DFT results

Formula, Symmetry, System, Functional, Remark, Result
PdAu3Al, C2/m, "(001) surface, 18.4 Å film", PBEsol, -, DOS near EF (about ±0.2 eV) 0.343 states/eV per atom
Ag6Cu, R-3m, "(11-20) surface, 7.1 Å film", HSE06, -, theoretical band gap 0.00 eV
CaMgCu2P2, "P-3m1, trigonal", -, PET-OMAD-S (machine-learned potential), -, bulk modulus B 83 GPa
Ni2AuIn4, "R-3m, rhombohedral", "(10-11) surface plane, 7.2 Å film", PET-OMat-S (machine-learned potential), -, γ_surf 0.65 J/m²
Ti2RhPtCu2Al2, "P-4m2, tetragonal", "neutral Rh-on-Al antisite, 32-atom cell", r2SCAN, -, mean radial shift ⟨Δr⟩ of the defect's first neighbours (negative if inward) 0.105 Å; maximum host-atom displacement 0.248 Å
B1 NaH, -, "neutral vacant H site, 54-atom cell", LDA, -, total spin magnetic moment of the cell 1 μ_B; highest spin magnetic moment among all atomic sites 0.017 μ_B
VGeO4, I41md, "(110) surface, 8.9 Å film", r2SCAN, -, highest spin magnetic moment among all atomic sites 1.236 μ_B
NbCoAl, "I4mm, tetragonal", "Hf replacing Nb, 1 in 9", r2SCAN, -, DOS near EF (about ±0.4 eV) 0.632 states/eV per atom; spin polarisation of the electronic states near the Fermi level -14.77 %; total spin magnetic moment of the cell 11.56 μ_B; highest spin magnetic moment among all atomic sites 1.293 μ_B
Mn2PtNi5, "Pbam, orthorhombic", "Au replacing Pt, 1 in 4", r2SCAN, -, DOS near EF (about ±0.4 eV) 0.592 states/eV per atom; spin polarisation of the electronic states near the Fermi level -31.53 %; total spin magnetic moment of the cell 44.08 μ_B; highest spin magnetic moment among all atomic sites 3.726 μ_B
DyCu4In, F-43m, "Sn substituting for In, 1 in 4", PBEsol, "doubtful: the cells may be in different spin or electronic states, so their differences needn't come from the stated change", ΔE_sub -0.50 eV
Ba3Al2Sn2, "Immm, orthorhombic", "(1 0 0) surface plane, 9.1 Å film", HSE06, -, DOS near EF (about ±0.2 eV) 0.642 states/eV per atom
SnSSe, -, "Bi replacing S in a sheet, 1 in 12", r2SCAN, doubtful, E_vac − E_VBM 6.09 eV
ordered BaPbTa1.5Nb0.5O6, "I4mm, tetragonal", -, BEEF-vdW, -, DOS near EF (about ±0.4 eV) 0.339 states/eV per atom
ordered Ta0.25Nb0.75Al3, "P2/m, monoclinic", -, r2SCAN, -, DOS near EF (about ±0.4 eV) 0.157 states/eV per atom
Cu8Si, "I4/mmm, tetragonal", -, PBEsol, -, enthalpy of formation -0.06 eV per atom
Ti2Cr2CN3, R-3m, "(11-20) surface, 5.9 Å film", HSE06, -, net magnetization 0.63 Bohr magnetons per atom